compound; system; method; remark; result
5-layer stack of BN in Ab Bc Ab Ba Cb stacking; stacking listed bottom to top, anions in uppercase; optB86b-vdW; not checked against measurements; "van der Waals gap between the facing atomic planes of layers 1 and 2 from the bottom 3.258 Å; van der Waals gap between the facing atomic planes of layers 2 and 3 from the bottom 3.247 Å; van der Waals gap between the facing atomic planes of layers 3 and 4 from the bottom 3.263 Å; van der Waals gap between the facing atomic planes of layers 4 and 5 from the bottom 3.260 Å"
5-layer stack of MoS2 in AbA BcB AbA BaB CbC stacking; stacking listed bottom to top, anions in uppercase; rev-vdW-DF2; not checked against measurements; "van der Waals gap between the facing atomic planes of layers 1 and 2 from the bottom 3.018 Å; van der Waals gap between the facing atomic planes of layers 2 and 3 from the bottom 3.018 Å; van der Waals gap between the facing atomic planes of layers 3 and 4 from the bottom 3.041 Å; van der Waals gap between the facing atomic planes of layers 4 and 5 from the bottom 3.018 Å"
AbA-BcB-CbC-BcB-stacked 4-layer WSe2; stacking listed bottom to top, anions in uppercase; DFT (LDA); not checked against measurements; "van der Waals gap between the facing atomic planes of layers 1 and 2 from the bottom 3.082 Å; van der Waals gap between the facing atomic planes of layers 2 and 3 from the bottom 3.073 Å; van der Waals gap between the facing atomic planes of layers 3 and 4 from the bottom 3.067 Å"